Computed values

Compound, Symmetry, Case, Functional, Remark, Result
bare Cu(111) surface, -, "ordered monolayer of the alcohol C8H18O (R-OH → RO* + ½ H2, R = octyl), 3.64 molecules/nm², 1 per cell", r2SCAN+rVV10 on rev-vdW-DF2 geometries, this kind of calculation missed its lab check; such changes were mostly too negative, overlayer-induced change in work function ΔW -1.55 eV
B4C, "Cm, #8", As at an interstitial site (As_{i}), r2SCAN meta-GGA, -, "nearest-neighbour As–B distance, charge state -1 1.87 Å; nearest-neighbour As–B distance, charge state -3 1.91 Å"
ScSn2 intermetallic, "I41/amd, #141", DFT-r2SCAN optimised crystal structure, r2SCAN+SOC + Boltzmann transport with a constant relaxation time, the same calculation in r2SCAN missed its lab check on Hall coefficients for a constant mean free path; so anisotropic that a polycrystal's value can lie far from the mean, "initial slope dρ_H/dB of the ordinary Hall resistivity for B ∥ a at 295 K (negative if electron-like) -2.40 ×10⁻¹⁰ m³/C; normal Hall coefficient at 295 K in a weak magnetic field parallel to c (negative for n-type conduction) -0.493 ×10⁻¹⁰ m³/C; ordinary RH at 295 K (low-field limit, directional average, negative if electron-like) -1.76 ×10⁻¹⁰ m³/C"
the gas-phase reaction PMe2Cl → PMe2 + Cl, -, -, a collision-limit estimate on ωB97M(2)//PBE0-D3(BJ), not checked against measurements, log10 of the upper limit to the high-pressure-limit rate constant (s⁻¹) at 200 °C -22.4; log10 of the upper limit to the high-pressure-limit rate constant (s⁻¹) at 300 °C -15.6; log10 of the upper limit to the high-pressure-limit rate constant (s⁻¹) at 400 °C -10.8
gas-phase reaction HfCpCl3 + SiF(OSiH3)3 → HfCpCl2F + SiCl(OSiH3)3, -, second reactant: a molecular model of a fluoride; surface modeled: silica, transition-state theory with Eckart tunneling on r2SCAN-D4//ωB97X-D3(BJ), "not checked against measurements; another of the model's groups binds in the highest saddle, which may lie too low", decadic logarithm of the reaction rate constant in cm³ per molecule per second at 100 °C in the high-pressure limit -27.4; decadic logarithm of the reaction rate constant in cm³ per molecule per second at 200 °C in the high-pressure limit -25.4; decadic logarithm of the reaction rate constant in cm³ per molecule per second at 300 °C in the high-pressure limit -24.1; decadic logarithm of the reaction rate constant in cm³ per molecule per second at 400 °C in the high-pressure limit -23.1
"free-standing Hf0.5Zr0.5O2 slab (parent phase: tetragonal P42/nmc, orientation: (100), cation layers: 8)", -, "indices based on a 3.6 × 3.6 × 5.2 Å unit cell, alternating Hf/Zr layers, 2 substitution(s) of 2 F for one O per 37 Å² on each side", PBEsol on r2SCAN+rVV10 geometries, not checked against measurements; it may have no barrier to the lower form; only metastable, "surface energy per unit area (mean of both faces, relative to the crystal and free HF and H2O at 0 K) -0.39 J/m²; energy with respect to the bulk monoclinic (P21/c) phase and isolated HF and H2O molecules at 0 K -6.0 meV per cation; absolute vacuum-level difference between the two surfaces 0.00 eV"
the gas-phase ligand exchange Ru(dmpd)2 + Al(CH3)3 → Ru(dmpd)(CH3) + Al(dmpd)(CH3)2, -, "dmpd: 2,4-dimethylpentadienyl", r2SCAN-D4//ωB97X-D3(BJ), not checked against measurements, H(TS) − ΣH(isolated starting reactants) at 298 K for step 1 of 2 on the singlet path 54.6 kJ/mol
"Cl-transfer step from adsorbed SiCl4 to the Mo(321) surface, SiCl4* → SiCl3* + Cl*", -, -, RPBE//rev-vdW-DF2, further bonds break past the saddle, transition-state energy referenced to the vapour-phase reactant 0.34 eV
"Hf0.5Zr0.5O2:Ti (Pca2₁, Ti on 12.5% of cation sites)", -, "(001)-oriented film, ε = 0% (biaxial), one Hf14Zr14Ti4O64 special quasirandom structure, monodomain, x1 along the long cell axis, x3 along P referenced to fluorite", DFT-LDA, not checked against measurements, "d33,f (clamped film, out-of-plane) -5.03 pm/V"
the reaction Ir(cyclo[CCHCHCHCH])* → Ir* + cyclo[CCHCHCHCH]* on Al/Ir-terminated IrAl(110), -, -, r2SCAN+rVV10//rev-vdW-DF2, this method puts whole depositions too far uphill, reaction energy for separately adsorbed reactants and products 1.41 eV
Ce-substituted ZrO2 with the tetragonal P42/nmc structure and an Ce cation fraction of 6.25%, -, "lattice-matched to the polar phase's (111) plane under -1% biaxial strain, own minimum-energy orientation, cation disorder from a single Zr30Ce2O64 SQS", r2SCAN meta-GGA, the same calculation in r2SCAN+rVV10 missed its lab check, energy referenced to the polar Pca21 film 17.5 meV per formula unit
InP (indium phosphide), -, "substitutional Ga impurity at the In site (Ga_{In}), Δμi = 0 for all elements, relative to the elemental phases", rev-vdW-DF2 with HSE06 band edges, not checked against measurements, formation energy ΔEf with the Fermi level at the center of the bandgap -0.38 eV; most stable charge state with the Fermi level at midgap 0.00 e
third transition state in the aqueous cleavage of the Hf-O bond of Hf(OH)3-OSi(OH)3 (a cluster model of a silicate of Hf) by HF with H3O⁺, -, "3 further explicit waters, etchant at 1 mol/L, its parts already together, a path on which the metal first binds the new group; at this point: Hf-O breaks", ωB97M-V/SMD//B3LYP-D4, -, Wiberg bond index of the Hf–O bond to the leaving group 0.12; intrinsic atomic orbital (IAO) charge on the Hf center 1.83 e; intrinsic atomic orbital (IAO) charge of the departing oxygen -0.89 e
bare W(110) as against amorphous SiO2 with 4.1 × 10¹⁴ OH/cm², -, "initial uptake of isopropoxodimethylaluminium after the inhibitor (dimethylamino)trimethylsilane (100 Pa; a layer with a one-molecule gap in each cell wherever it stays), precursor supplied at 10 Pa", transition-state theory on r2SCAN+rVV10 (no better than guessing on published processes), "this method missed its lab check on sticking probabilities; first steps on ideal surfaces, not a film's selectivity; one patch of a glass that a learned potential made; the reference surface relaxed to a lower form; the slab has a lower form; this approach missed its lab check on selectivity; uptake on SiO2 is rough; uptake on W(110) may be too high", decadic logarithm of the uptake rate ratio r(W(110))/r(SiO2) at 150 °C 0.0; decadic logarithm of the uptake rate ratio r(W(110))/r(SiO2) at 250 °C 0.3
gaseous MoCl5(NMe3)⁻, -, "triplet, anion of: pentachloro(trimethylamine)molybdenum", ωB97X-D3(BJ), -, shortest center-to-ligand Mo-Cl distance 2.332 Å; maximum centre-to-ligand Mo–Cl distance 2.357 Å; Mo–N distance 2.396 Å; Cl-Mo-Cl bond angle (min.) 87 °; largest angle subtended at Mo by two Cl atoms 176 °; minimum Cl-Mo-N angle 85 °
bare RuAl(110), -, "surface Ru atom (bonded to 6 Al and 4 Ru, and to O of the adsorbate; 0.1 Å above the adsorbate-free surface's top heavy atom) beside intact adsorbed CO2, coverage 1.00 per nm²", r2SCAN ΔSCF on r2SCAN+rVV10 geometries, "its lab check passed, but had no case like this; its calibration, in a metal, may not carry over", "EB(Ru 3d5/2) (EF = 0, calibrated to one experimental line) 278.87 eV"
beta-Si3N4, -, "substitutional Re impurity at the Si site (Re_{Si}), total spin moment of 1 μB in the +2 charge state and 2 μB in the +1 charge state", HSE06 hybrid DFT, -, double donor level (2+/+) above Ev 0.78 eV; double donor level (2+/+) below Ec 4.99 eV
gaseous AlH2(nPr), -, name: dihydrido(propyl)aluminium, ωB97M-V without VV10//ωB97X-D3(BJ), -, dipole moment 0.99 D
gas-phase reaction Zn(N(CH3)2)(C2H5) → Zn(C2H5) + N(CH3)2, -, -, a collision-limit estimate on ωB97M-V//PBE0-D3(BJ) with Lindemann falloff, not checked against measurements, "log k upper limit (base 10, k in s⁻¹) at 300 °C and 100 Pa N2 -7.0"
gas-phase reaction YCp3(NHMe2) → YCp3 + HNMe2, -, -, a collision-limit estimate on CCSD(T)//PBE0-D3(BJ), not checked against measurements, log10 of the upper limit to the high-pressure-limit rate constant (s⁻¹) at 200 °C 9.6; log10 of the upper limit to the high-pressure-limit rate constant (s⁻¹) at 300 °C 11.1; log10 of the upper limit to the high-pressure-limit rate constant (s⁻¹) at 400 °C 12.1
SiH3N(CH3)2 adsorbed on the Si-terminated (112) surface of tetragonal WSi2, -, -, optB88-vdW//rev-vdW-DF2, the same calculation in rev-vdW-DF2 missed its lab check on binding energies, harmonic free energy of adsorption at 10 Pa and 200 °C 0.08 eV; harmonic free energy of adsorption at 10 Pa and 300 °C 0.35 eV; harmonic free energy of adsorption at 10 Pa and 400 °C 0.63 eV
"HNMe2 adsorbed on Ge(100)-(2×1), with one H on each dimer atom", -, "molecular adsorption, coverage 0.78 nm⁻²", HSE06-D3//r2SCAN+rVV10, not checked against measurements, adsorption energy (negative if bound) -0.34 eV
the gas-phase dissociative electron attachment e⁻ + PH2(NHMe) → PH2⁻ + NHMe, -, -, r2SCAN-D4//ωB97X-D3(BJ), not checked against measurements, reaction threshold energy from thermochemistry at 0 K 1.63 eV
aqueous cleavage of the Ti-N bond of Ti(NH2)3-NHTi(NH2)3 (a cluster model of a nitrogen-rich nitride of Ti) by H3PO4, -, "3 additional explicit H₂O, etchant at 1 mol L⁻¹, path starting with binding of the new group at the metal center", r2SCAN-D4/SMD//B3LYP-D4, "this method missed its lab check; rough, as its top isn't a saddle; the metal has fewer neighbors than in many solids, so may react far more easily than its film; the metal may hold too few waters; ωB97M-V's barriers on metals are below measured ones; forms with a further bridge, which can be much lower, were left out", "effective activation Gibbs energy at 25 °C (maximum rise above the lowest preceding minimum, reactants included) 47.9 kJ/mol; base-10 logarithm of the per-bond Eyring rate in s⁻¹ at 25 °C and an etchant concentration of 1 mol L⁻¹ 4.4"
monoclinic HfO2, -, "F at an interstitial site (F_{i}), spin-polarized, total moment 1 μB at charge state 0 and 0 μB at charge state -1, not the lowest-energy structure but a metastable one at charge state -1", HSE06 hybrid DFT, -, acceptor level (0/-) above Ev 1.73 eV; acceptor level (0/-) below Ec 3.99 eV
hydrogenated amorphous silicon carbonitride (SiCN:H) with 39% H (modelled as Si36N22C28H54), -, "one He atom, at one cell's bottleneck, centred 1.96 Å from the nearest atom of the undisturbed glass, closest contact He to H 2.09 Å", rev-vdW-DF2 on r2SCAN+rVV10 geometries, not checked against measurements; the glass is a bond-switching model, "Ea for permeation (highest transition state on the easiest route through the glass vs. the free gas) 0.11 eV; overall diffusion barrier along the optimal minimum-energy path (MEP) through the glass, referenced to the lowest-energy site 0.15 eV"
"GaN(10-10) passivated with NH2 on Ga and H on N, one on each top-layer atom", -, "reaction N-GaMe2* + H → N-GaMe(CH2)* + H2 (hydrogen abstraction by a radical; following N-H* + GaMe3 → N-GaMe2* + CH4; the grafted Ga is bonded to one N and one NH2 of the surface), lateral cell area of 0.99 nm²", rev-vdW-DF2//r2SCAN+rVV10, not checked against measurements, "E_ads before reaction (negative = bound) -0.21 eV; reaction energy from separated reactants to separated products -0.26 eV; energy of the separated products relative to the separated reactants, at the best site found -0.31 eV; reaction energy ΔE, separated reactants → adsorbed products (before desorption) -0.32 eV; E_des of the gaseous product 0.05 eV"
Si, -, "Hf at an interstitial site (Hf_{i}), charge +1, spin 3/2, about Td symmetry, nucleus: Si with 4 Si at 2.35 to 2.36 Å, 5.96 Å from the atom with the most spin, mean of 12 alike", r2SCAN on HSE06 geometries, -, site spin magnetisation (Voronoi-cell integration) 0.009 electrons
"180° domain wall parallel to (10-10) in AlN (wurtzite, P6_3mc)", -, zigzag polarity inversion boundary (IDB*), r2SCAN+rVV10, not checked against measurements; small changes of the gap are unreliable, "calculated E_gap (of a single domain, on the supercell's k-mesh) 4.89 eV; calculated E_gap (with the walls, on the supercell's k-mesh) 4.77 eV; ΔEv (relative to single domain) 0.09 eV; CBM relative to the single-domain CBM -0.03 eV"
aqueous cleavage of the Si-O bond of Si(OH)2-O in the ring Si(OH)2O(Si(OH)2O)3 (a cluster model of SiO2) by HF, -, "explicit solvation by 3 further H2O, 1 mol dm⁻³ etchant, by an associative mechanism", ωB97M-V/C-PCM//B3LYP-D4, this method missed its lab check; the change with temperature is unreliable, base-10 logarithm of the per-bond Eyring rate in s⁻¹ at 80 °C and an etchant concentration of 1 mol L⁻¹ 1.8
reaction Ti(cyclo[CCHCHCHCH])(Cp)* → Ti(Cp)* + cyclo[CCHCHCHCH]* on Si-terminated TiSi(210) (axes b < c < a), -, -, harmonic transition-state theory on optB88-vdW//rev-vdW-DF2, the same calculation in rev-vdW-DF2 missed its lab check on barriers, log10 of the rate constant of the forward reaction in s⁻¹ at 200 °C 8.6; log10 of the rate constant of the forward reaction in s⁻¹ at 300 °C 9.3; log10 of the rate constant of the forward reaction in s⁻¹ at 400 °C 9.8; base-10 logarithm of the per-site reverse rate constant in s⁻¹ at 300 °C and unit coverages 10.1
amorphous In-Ga-Zn-O (In:Ga:Zn = 5:1:6), -, "O atom (bonded to 1 In, 2 Ga and 1 Zn; 2.88 Å from the defect) at an O vacancy holding one H (charge -1; as H on metal; the missing O was bonded to 1 In, 1 Ga and 1 Zn; nearest metals Ga at 1.8 Å, Zn at 2.1 Å, In at 2.7 Å, In at 3.0 Å and Zn at 3.0 Å)", LAK on r2SCAN geometries, "such values missed their lab check; a learned potential made the glass; it may ionize in a larger cell; metals trap two of the electrons, and in HSE06 such forms are almost never as stable as charge +1; includes a lasting rearrangement of the glass", C_Q (e²qQ/h) of ¹⁷O 2.75 MHz